Simulation summary

We ran r2SCAN meta-GGA on Zr2ZnGa5 [I4/mmm] and found that its ρ is 7.39 g/cm³, its energy above the convex hull of competing phases is 18 meV atom⁻¹, its atomisation energy per atom is 3.89 eV per atom and its Fermi-level density of states is 0.28 per eV per atom. We ran r2SCAN meta-GGA on LuSbO$_4$ [I4$_1$/a] and found that its ρ is 8.26 g/cm³, its energy above the convex hull of competing phases is 60 meV atom⁻¹ and its atomisation energy per atom is 5.58 eV per atom. We ran GGA-PBEsol on Zr3Nb2Ga3 [P63/mcm] and found that its formation energy is -0.5 eV per atom. When CsHgScSe$_3$ [Cmcm] (gap: own, wavelength: 2000, thickness: 500) is calculated with r2SCAN+rVV10 with independent particles and r2SCAN+rVV10's gap, where absorption reaches 1 per μm, the optical absorption edge taken at α = 1 μm⁻¹ is 1.86 eV. When CsNbSe2 [P63/mmc] is calculated with r2SCAN meta-GGA, the volume is 26 A^3/atom. We ran r2SCAN meta-GGA on Hg$_2$InNbF$_6$ [R3] and found that its ρ is 6.06 g/cm³, its energy above the convex hull of competing phases is 27 meV atom⁻¹ and its atomisation energy per atom is 3.89 eV per atom. We ran r2SCAN meta-GGA on KIrH$_4$ [P4/mmm] and found that its ρ is 6.07 g/cm³, its atomisation energy per atom is 3.06 eV per atom and its Fermi-level density of states is 0.04 per eV per atom. We ran a fit to the RPA's screening (on r2SCAN's bands) on GaPSeS$_3$ [P2$_1$/c] and found that its range-separation parameter μ is 1.22 Å⁻¹.